DFT results

HSE06 predicts that SrMgAu₂Zn₂ intermetallic (P3̄m1) has a mean density of states in a window of roughly ±0.2 eV centred on E_F of 0.370 states/eV per atom.
r²SCAN+rVV10 gives the titanium arsenide Ti₂As (P4/nmm) (constrained to the Sc₂As lattice) a mean density of states in a window of roughly ±0.2 eV centred on E_F of 1.135 states/eV per atom.
HSE06 predicts that ZrPtGa₅ intermetallic (P4/mmm) (remark: doubtful: it includes the strain energy of another functional's geometry) has a heat of formation of -0.56 eV atom⁻¹.
PBEsol gives CdGa4P4Se (R3m) a single-crystal elastic constant C13 of 40.60 GPa, a single-crystal elastic constant C33 of 161.6 GPa, a single-crystal elastic constant C44 of 33.80 GPa, a Hill-averaged Poisson ratio of 0.272, a longitudinal sound speed in the polycrystalline material of 5.351 km s⁻¹ and a polycrystalline shear wave velocity of 2.996 km s⁻¹.
MACE-MPA-0 (machine-learned potential) predicts that RePt₃ intermetallic (I4/mmm) has a volume per atom of 15.2 A^3/atom.
LDA gives Li₂YSbTe₂Se₂ (P2/m) (remark: doubtful) an electron effective mass m* of 0.31 m₀.
PBEsol gives the sodium chloride NaCl₂ (C2/m) a volume per atom of 24.8 A^3/atom.
WC predicts that the cesium gallium telluride CsGaTe₂ (P1̄) (remark: doubtful: it includes the strain energy of another functional's geometry) has a heat of formation of -0.69 eV atom⁻¹.
LAK predicts that Ag2AuIn (P4/mmm) has a calculated VBM–CBM gap of 0.00 eV.
TM predicts that Ta3Au (Cmmm) has a mean density of states in a window of roughly ±0.2 eV centred on E_F of 0.785 states/eV per atom and an average v_F of 3.930 10⁵ m/s.
LDA predicts that Al₂AsSb (P3m1) has an incompressibility of 63 GPa.
HSE06 predicts that AgInTe2 (P3m1) (remark: doubtful: it includes the strain energy of another functional's geometry) has a heat of formation of -0.34 eV atom⁻¹. In experiments on AgInTe2 (I-42d), the formation enthalpy is -123 kJ/mol.
PET-OMat-S (machine-learned potential) gives BaSrBeAs2 (Cmc21) a softest optical mode frequency at q = 0 (negative if unstable) of 43.69 1/cm.
r²SCAN gives Na₂BaSiSe₄ (I4̄2m) a heat of formation of -1.38 eV atom⁻¹.
PBEsol gives the zinc cadmium selenide Zn₃CdSe₄ (Amm2) a volume per atom of 25.0 A^3/atom.
TPSSh gives the magnesium aluminum niobium oxide Mg₄AlNbO₈ (F4̄3m) a calculated min. direct gap of 4.771 eV.